Calculated properties

| compound | space group | system | functional | remark | E_f [eV] |
|---|---|---|---|---|---|
| orthorhombic ordered Cd0.75Zn0.25O | Cmmm, No. 65 | neutral cadmium vacancy (VCd) (site 2 of 2), 32-atom cell, chemical potentials of the pure elements | DFT (PBEsol) | doubtful | 3.67 |
| Ge3Si5 | P-4m2 | neutral Si vacancy (next to 2 Ge and 2 Si), 32-atom cell, Ge-rich | r2SCAN meta-GGA | - | 3.34 |
| TaCrGaC | P-6m2 | neutral Cr vacancy, 32-atom cell, from the pure elements | DFT (PBEsol) | - | 1.94 |
| orthorhombic Ca2CdAs2 | Cmc2_1, No. 36 | neutral arsenic vacancy (VAs) (8-fold site), 30-atom cell, chemical potentials of the pure elements | MACE-MPA-0+D3(BJ) (machine-learned potential) | - | 2.91 |
| monoclinic Ag2SnSe3 | Cm, No. 8 | neutral selenium interstitial (Se_i), 36-atom cell, chemical potentials of the pure elements | r2SCAN+D3(BJ)-ATM | - | 0.68 |
| trigonal Ga9NAs8 | P31m, No. 157 | neutral gallium vacancy (VGa) (site 3 of 4), 36-atom cell, chemical potentials of the pure elements | DFT (PBEsol) | doubtful | 3.03 |
| monoclinic In5GaPSb5 | Cm, No. 8 | neutral antimony vacancy (VSb) (site 2 of 5), 36-atom cell, chemical potentials of the pure elements | PET-OMAD-S (machine-learned potential) | - | 1.89 |
| orthorhombic HfNb2IrO8 | Cmmm, No. 65 | neutral hafnium antisite on the niobium site (HfNb), 24-atom cell, chemical potentials of the pure elements | DFT (PBEsol) | - | -2.05 |